Calculated properties

DD-RSH-CAM run on BN (F-43m), C on N's site (remark: a charge may not be stable; a lower state may be missing; this method missed its lab check on levels) finished: PL FWHM (300 K, electron capture, initial charge 0) = 0.77 eV
HSE06 run on GaAl7N8 (Cm), B on N's site, an ordered alloy, on the 4b site with 3 Al + 1 Ga neighbours at a mean 1.90 Å finished: FWHM at 300 K of the luminescence from hole capture by a centre of charge -1 = 0.57 eV
HSE06 run on ZrO2 (P42/nmc), Ru on Zr's site finished: FWHM at 300 K of the luminescence from hole capture by a centre of charge -1 = 0.64 eV
DD-RSH-CAM run on cubic Sc2O3 (No. 206), W-on-Sc substitution (W_Sc), Wyckoff 8a site, 6-fold coordinated by O, mean neighbour distance 2.12 Å finished: PL FWHM (300 K, electron capture, initial charge +3) = 0.78 eV
DD-RSH-CAM run on monoclinic YAl3N4 (No. 8), Co-on-Y substitution (Co_Y), chemically ordered alloy (remark: this method missed its lab check on levels) finished: FWHM at 300 K of the luminescence from hole capture by a centre of charge -1 = 0.61 eV
HSE06 run on zinc blende Ge0.5Si0.5, Cu-on-Ge substitution (Cu_Ge) (remark: this method missed its lab check on levels) finished: FWHM at 300 K of the luminescence from hole capture by a centre of charge -2 = 0.20 eV
DD-RSH-CAM run on β-Si3N4 (No. 176), C-on-Si substitution (C_Si) (remark: a charge may not be stable) finished: FWHM at 300 K of the luminescence from hole capture by a centre of charge -1 = 0.85 eV
DD-RSH-CAM run on B-Ta2O5, Y-on-Ta substitution (Y_Ta) finished: PL FWHM (300 K, electron capture, initial charge -1) = 0.83 eV
DD-RSH-CAM run on rhombohedral LiNbO3 (No. 161), Ce-on-Li substitution (Ce_Li) (remark: not checked against measurements) finished: FWHM at 300 K of the luminescence from hole capture by a centre of charge +2 = 0.74 eV
DD-RSH-CAM run on α-quartz SiO2, Be-on-Si substitution (Be_Si) finished: PL FWHM (300 K, electron capture, initial charge -1) = 1.02 eV
HSE06 run on monoclinic ordered Sc0.125Al0.875N (No. 8), In-on-Al substitution (In_Al), ordered compound, not a random alloy, Wyckoff site 2a, 4 × N at d_avg = 1.91 Å (remark: a charge may not be stable) finished: FWHM at 300 K of the luminescence from hole capture by a centre of charge -1 = 0.65 eV
HSE06 run on 4H-SiC (No. 186), Co-on-Si substitution (Co_Si), at the 2b Wyckoff position with 4 C nearest neighbours, average distance 1.89 Å (remark: this method missed its lab check on levels) finished: FWHM at 300 K of the luminescence from hole capture by a centre of charge -2 = 0.39 eV
DD-RSH-CAM run on GaN, Ba-on-Ga substitution (Ba_Ga) (remark: this method missed its lab check on levels) finished: PL FWHM (300 K, electron capture, initial charge 0) = 0.53 eV
HSE06 run on AlSb, S-on-Sb substitution (S_Sb) (remark: this method missed its lab check on levels) finished: FWHM at 300 K of the luminescence from hole capture by a centre of charge 0 = 0.19 eV
HSE06 run on sapphire (Al2O3), Cu-on-Al substitution (Cu_Al) (remark: this method missed its lab check on levels) finished: FWHM at 300 K of the luminescence from hole capture by a centre of charge -2 = 0.82 eV
DD-RSH-CAM run on Al7BN8 (Cm), Hf on B's site, an ordered alloy (remark: a lower state may be missing; a charge may not be stable; this method missed its lab check on levels) finished: FWHM at 300 K of the luminescence from hole capture by a centre of charge 0 = 0.63 eV
HSE06 run on orthorhombic HfO2 (No. 29), Ti-on-Hf substitution (Ti_Hf) (remark: this method missed its lab check on levels) finished: FWHM at 300 K of the luminescence from hole capture by a centre of charge -1 = 0.68 eV
DD-RSH-CAM run on tetragonal perovskite BaTiO3, In-on-Ba substitution (In_Ba) (remark: the perfect host is probably unstable at 0 K; this method missed its lab check on levels) finished: FWHM at 300 K of the luminescence from hole capture by a centre of charge 0 = 0.62 eV
HSE06 run on 1T-HfS2, interstitial W atom (W_i) (remark: a lower state may be missing; a less sure level; this method missed its lab check on levels) finished: PL FWHM (300 K, electron capture, initial charge +3) = 0.34 eV
DD-RSH-CAM run on rutile (TiO2), H-on-O substitution (H_O) (remark: this method missed its lab check on levels) finished: FWHM at 300 K of the luminescence from hole capture by a centre of charge 0 = 0.77 eV
HSE06 run on AlN, interstitial Fe atom (Fe_i) (remark: a lower state may be missing; this method missed its lab check on levels) finished: FWHM at 300 K of the luminescence from hole capture by a centre of charge 0 = 0.64 eV
HSE06 run on InAl7N8 (Cm), La on In's site, an ordered alloy finished: PL FWHM (300 K, electron capture, initial charge +1) = 0.58 eV
HSE06 run on MgO (Fm-3m), Zr on Mg's site finished: FWHM at 300 K of the luminescence from hole capture by a centre of charge +1 = 0.78 eV
HSE06 run on InP, Ru-on-In substitution (Ru_In) finished: FWHM at 300 K of the luminescence from hole capture by a centre of charge 0 = 0.27 eV
HSE06 run on tetragonal PbTiO3, interstitial Al atom (Al_i) (remark: a lower state may be missing; this method missed its lab check on levels) finished: FWHM at 300 K of the luminescence from hole capture by a centre of charge +2 = 0.69 eV
HSE06 run on zinc-blende BP (F-43m), interstitial As (remark: a lower state may be missing; not converged with the cell's size; this method missed its lab check on levels) finished: FWHM at 300 K of the luminescence from hole capture by a centre of charge -1 = 0.28 eV
DD-RSH-CAM run on tetragonal ordered Ge0.25Si0.75 (No. 115), interstitial Fe atom (Fe_i), chemically ordered alloy (remark: a lower state may be missing; a charge may not be stable; this method missed its lab check on levels) finished: PL FWHM (300 K, electron capture, initial charge +2) = 0.16 eV
DD-RSH-CAM run on orthorhombic ordered Hf0.5Zr0.5O2 (No. 65), interstitial P atom (P_i) (remark: a lower state may be missing; a charge may not be stable; this method missed its lab check on levels) finished: FWHM at 300 K of the luminescence from hole capture by a centre of charge -4 = 0.53 eV
HSE06 run on Si2ON2 (Cmc21), B on Si's site (remark: a lower state may be missing; not checked against measurements) finished: PL FWHM (300 K, electron capture, initial charge 0) = 0.79 eV
DD-RSH-CAM run on rhombohedral YOF (No. 166), interstitial Cu atom (Cu_i) (remark: a lower state may be missing; this method missed its lab check on levels) finished: PL FWHM (300 K, electron capture, initial charge +2) = 0.78 eV
DD-RSH-CAM run on zinc-blende AlP (F-43m), Sb on Al's site finished: FWHM at 300 K of the luminescence from hole capture by a centre of charge +1 = 0.35 eV
HSE06 run on cristobalite-like GeSe2 (I-42d), Cr on Ge's site (remark: this method missed its lab check on levels) finished: PL FWHM (300 K, electron capture, initial charge 0) = 0.36 eV